First-principles data

DFT-r2SCAN run on Heusler Co2ZrSn (space group Fm-3m), neutral Co vacancy, Co-rich finished: formation enthalpy = 0.68 eV
DFT-r2SCAN run on barium yttrium copper sulfide (BaYCuS3) (space group Cmcm, No. 63), neutral Ba monovacancy (V_Ba), at the Ba-rich extreme finished: formation enthalpy = 6.04 eV
r2SCAN+rVV10 run on CuAu-ordered InGaSb2, neutral Ga monovacancy (V_Ga), at the Ga-rich extreme finished: formation enthalpy = 1.92 eV
DFT-r2SCAN run on PbSb2O6-type SrSb2O6, neutral O monovacancy (V_O), at the O-rich extreme finished: formation enthalpy = 4.05 eV
DFT-r2SCAN run on B4C (space group Cm, No. 8), neutral B monovacancy (V_B), 2a site (0.69, 0, 0.81), B-rich conditions finished: formation enthalpy = 1.69 eV
r2SCAN+U run on Mg14CoMnO16 (space group P4/mmm), neutral Co vacancy, Co-rich finished: formation enthalpy = 1.58 eV
DFT-r2SCAN run on SrAg2F8 (space group I422), neutral F vacancy, F-rich finished: formation enthalpy = 2.17 eV
DFT-r2SCAN run on lanthanum silicide (La5Si3) (space group I4/mcm, No. 140), neutral Si monovacancy (V_Si), Si-rich environment, lattice site 8h, frac. coords 0.39 0.89 0 finished: formation enthalpy = 2.62 eV
DFT-r2SCAN run on zirconium cobalt boride (ZrCo3B2) (space group R-3m, No. 166), neutral B monovacancy (V_B), at the B-rich extreme finished: formation enthalpy = 2.37 eV
DFT-r2SCAN run on CaFe2O4-type BaLa2O4, neutral Ba monovacancy (V_Ba), at the Ba-rich extreme finished: formation enthalpy = 7.51 eV
DFT-r2SCAN run on BN (space group F-43m, No. 216), neutral B monovacancy (V_B), at the B-rich extreme finished: formation enthalpy = 7.94 eV
DFT-r2SCAN run on Heusler Rh2MnSn, neutral Mn monovacancy (V_Mn), at the Mn-rich extreme finished: formation enthalpy = 1.53 eV
DFT-r2SCAN run on half-Heusler NbCoSb (space group F-43m, No. 216), neutral Sb monovacancy (V_Sb), at the Sb-rich extreme (remark: ends as Nb on Sb's site beside a vacancy of Nb) finished: formation enthalpy = -1.44 eV
r2SCAN+rVV10 run on cadmium beryllium telluride (Cd3BeTe4) (space group I-42m, No. 121), neutral Cd monovacancy (V_Cd), Wyck. 4d, frac. coords [0, 0.5, 0.25], Cd-rich regime finished: formation enthalpy = 2.74 eV
DFT-r2SCAN run on strontium calcium palladium oxide (SrCaPdO3) (space group C2/m, No. 12), neutral Ca monovacancy (V_Ca), at the Ca-rich extreme finished: formation enthalpy = 7.24 eV
DFT-r2SCAN run on silver copper gallium oxide (AgCuGa2O4) (space group P-6m2, No. 187), neutral Ag monovacancy (V_Ag), at the Ag-rich extreme finished: formation enthalpy = 0.23 eV
DFT-r2SCAN run on Zn2SnSiP4 (space group I-4, No. 82), neutral Sn monovacancy (V_Sn), at the Sn-rich extreme (remark: ends as P on Sn's site beside a vacancy of P) finished: formation enthalpy = 2.91 eV
DFT-r2SCAN run on lanthanum ruthenium germanide (La2Ru3Ge5) (space group Ibam, No. 72), neutral La monovacancy (V_La), at the La-rich extreme finished: formation enthalpy = 4.61 eV
r2SCAN+U run on molybdenum oxide (Mo2O3) (space group R-3c, No. 167), neutral Mo monovacancy (V_Mo), at the Mo-rich extreme finished: formation enthalpy = 2.86 eV
DFT-r2SCAN run on ZnAl2O4 spinel, neutral Al monovacancy (V_Al), at the Al-rich extreme finished: formation enthalpy = 12.81 eV
DFT-r2SCAN run on iridium telluride (IrTe2) (space group C2/m, No. 12), neutral Te monovacancy (V_Te), Wyckoff 4i, x = 0.22, y = 0, z = 0.74, tellurium-rich growth finished: formation enthalpy = 2.60 eV
DFT-r2SCAN run on Ti2GeSi (space group Amm2, No. 38), neutral Ge monovacancy (V_Ge), at the Ge-rich extreme finished: formation enthalpy = 2.47 eV
DFT-r2SCAN run on FeSi-type RuGe, neutral Ge monovacancy (V_Ge), at the Ge-rich extreme (remark: ends as Ru on Ge's site beside a vacancy of Ru) finished: formation enthalpy = 2.01 eV
DFT-r2SCAN run on barium manganese germanide (BaMn2Ge2) (space group I4/mmm, No. 139), neutral Ba monovacancy (V_Ba), at the Ba-rich extreme finished: formation enthalpy = 3.57 eV